DFT results

[DFT-r2SCAN] triclinic Cd5S2Te4Zn in P1, O_i× defect, 24-atom cell, μi = μi(pure element): defect formation enthalpy ΔHf = -0.53 eV
[DFT-PBEsol] tetragonal MgPd8 in I4/mmm, (100) face, film thickness 16.5 Å: surface energy per unit area = 2.01 J/m2
[DFT-r2SCAN] orthorhombic GeSiTi2 in Pmmm, Si_Ge× defect, 32-atom simulation cell: average nearest-neighbor outward relaxation at the defect site = -0.044 Å, largest displacement magnitude among host-lattice atoms = 0.128 Å
[DFT-HSE06] monoclinic Si3W5 in C2/c, Re_W defect (6-fold site), 1 out of 20: DOS within ~0.4 eV of EF = 0.489 states/eV per atom
[DFT (LDA)] monoclinic As3Ga2In3P2 in Cm, (010) face, film thickness 8.2 Å: VBM depth below vacuum = 5.19 eV
[r2SCAN+SOC] tetragonal Ga5HfMg2 in I4/mmm, (100) face, film thickness 10.0 Å: work function Φ = 3.95 eV
[MACE-MPA-0+D3(BJ) (machine-learned potential)] triclinic Re2SSeTe2 in P-1: Hill-averaged shear modulus GH = 38.44 GPa, Hill-averaged Young's modulus = 99.55 GPa, Poisson's ratio (Voigt–Reuss–Hill average) = 0.295
[PBEsol+DMFT] orthorhombic Cu2NiSi in Fmmm: maximum dynamically screened moment of a d shell in the paramagnetic state = 0.038 μ_B, maximum equal-time d-shell moment = 0.937 μ_B, quasiparticle mass renormalization = 1.090